DFT results

Q: What does r²SCAN with spin–orbit coupling give for electrons in Ti(IO3)4 (P-1)?
A: The Seebeck coefficient at 900 K (doping 1e+18 per cm³) is -701 μV/K, the Seebeck coefficient at 900 K (doping 1e+19 per cm³) is -503 μV/K, the Seebeck coefficient at 900 K (doping 1e+20 per cm³) is -310 μV/K and the Seebeck coefficient at 900 K (doping 1e+21 per cm³) is -142 μV/K.

Q: What does r2SCAN give for LiHoSe2 (R-3m, #166)?
A: The rms displacement along one axis at 298 K (Li) is 0.199 Å, the rms displacement along one axis at 298 K (Ho) is 0.093 Å and the rms displacement along one axis at 298 K (Se) is 0.093 Å.

Task: estimate the r2SCAN result for Zn2BeO3 (Imm2, #44).
Answer: nearest neighbours (Be–O) 1.63 Å and nearest neighbours (Zn–O) 1.96 Å

Q: What does r²SCAN and r²SCAN+rVV10 give for GeO2N (Pm)?
A: The refractive indices for light polarised (at θ = 8° from z and φ = 180° from x) is 1.519, the refractive indices for light polarised (at θ = 82° from z and φ = 0° from x) is 1.632 and the refractive indices for light polarised (along b) is 1.666.

Q: What does r²SCAN+rVV10 and r²SCAN give for Bi(HSeO3)(SeO3) (Cmc2_1, #36)?
A: The strongest infrared line is 699 cm-1, the strongest infrared line's intensity is 1463 km/mol, the total infrared intensity is 6233 km/mol and the highest polar longitudinal frequency is 3697 cm-1.

Task: estimate the r²SCAN with spin–orbit coupling result for conduction electrons in Sr3Ti2O5F4 (I4/mmm, #139).
Answer: Seebeck coefficient at 600 K (doping 1e+18 per cm³) -648 μV/K, Seebeck coefficient at 600 K (doping 1e+19 per cm³) -451 μV/K, Seebeck coefficient at 600 K (doping 1e+20 per cm³) -270 μV/K and Seebeck coefficient at 600 K (doping 1e+21 per cm³) -156 μV/K

Q: What does r2SCAN give for CaZnO2 (Pna21) (at 300 K)?
A: The frequency below which heat is carried (50%) is 77 cm-1 and the frequency below which heat is carried (90%) is 187 cm-1.

Task: estimate the r2SCAN result for pyrochlore terbium ruthenate (remark: may be too low, without LO-TO splitting).
Answer: highest phonon frequency 706 cm-1

Task: estimate the r²SCAN+rVV10 result for rock-salt KCl (Fm-3m) (at 300 K).
Answer: cubic forces at classical thermal displacements percent of harmonic 29, four phonon percent of heat carrying phonons scattering 31 and tunnelling percent of conductivity 2

Task: estimate the HSE06 result for CuCdCl4·4H2O (P-1, #2).
Answer: electronic permittivity 2.93, refractive index 1.71, birefringence 0.149, reflectance below the gap 0.069 and electronic polarisability 20.6 Å³ per formula unit

Q: What does r²SCAN with spin–orbit coupling give for hole transport in γ-germanium(IV) nitride (Fd-3m, #227)?
A: The Seebeck coefficient at 900 K (doping 1e+18 per cm³) is 875 μV/K, the Seebeck coefficient at 900 K (doping 1e+19 per cm³) is 677 μV/K, the Seebeck coefficient at 900 K (doping 1e+20 per cm³) is 478 μV/K and the Seebeck coefficient at 900 K (doping 1e+21 per cm³) is 280 μV/K.

Q: What does PBEsol give for Zr3As (P42/n)?
A: The electron phonon coupling lambda is 0.48, the three lowest branches share of lambda is 6 %, the superconducting temperature is 0.93 K, the superconducting temperature anisotropic is 1.0 K, the superconducting temperature by McMillan's formula is 1.0 K and the superconducting temperature by Allen and Dynes formula is 1.1 K.